Task: estimate the HSE06 result for MgAgZn<sub>2</sub> (P4/mmm, No. 123) (remark: without LO-TO splitting).
Answer: highest optical phonon frequency at Γ 243 1/cm

Task: estimate the r2SCAN result for HfAuAl (F-43m, No. 216) (+0.5% equibiaxial strain in (001)).
Answer: calculated energy gap 0.80 eV

Task: estimate the r2SCAN result for Hf4AlPb (I422).
Answer: crystallographic density D<sub>x</sub> 12.19 g/cm3, mean NN distance 2.845 angstrom, mean interatomic distance between lead and its 10 nearest neighbouring atoms 2.910 angstrom and mean interatomic distance between aluminum and its 10 nearest neighbouring atoms 2.910 angstrom

Q: What does LDA give for CaAgMgSi2 (I-4m2)?
A: The atomic volume is 18.9 A^3/atom.

Q: What does evGW0@r²SCAN give for In<sub>2</sub>Al<sub>3</sub>As<sub>4</sub>Sb (Cm, No. 8)?
A: The calculated minimum direct energy gap is 1.692 eV.

Task: estimate the PBEsol result for Mg<sub>4</sub>Co (I4/m, No. 87).
Answer: density of electronic states g(E) within roughly 0.2 eV on either side of the Fermi level 0.396 states/eV per atom, Voigt–Reuss–Hill shear modulus 35.00 GPa, Young's modulus E in the Hill approximation 85.15 GPa, elastic modulus C<sub>11</sub> 82.24 GPa, elastic modulus C<sub>12</sub> 20.45 GPa and elastic modulus C<sub>13</sub> 34.18 GPa

Task: estimate the PET-OMat-S (machine-learned potential) result for Rh<sub>5</sub>Au<sub>4</sub> (I4/mmm, No. 139).
Answer: ΔH<sub>f</sub> 0.18 eV per atom

Q: What does HSE06 give for Cd<sub>2</sub>SeTe (I-42d, No. 122) (1.5 GPa) (remark: without LO-TO splitting)?
A: The highest optical phonon frequency at Γ is 188 1/cm.